Ca3WO6 (R-3), N on O's site, site 18f at 0.03 0.18 0.9 by r²SCAN with HSE06 band edges -> no-phonon line energy for electron trapping by the defect in charge state 0 2.94 eV, dFC (electron capture, initial charge state 0) 1.38 eV, mean energy of the phonons coupled to electron capture by a center of charge 0 57 meV, Huang–Rhys factor (lower bound) for electron capture in the 0 charge state 24.0, classical barrier for nonradiative electron capture in the 0 charge state 0.44 eV, emission peak energy for radiative electron capture in charge state 0 1.56 eV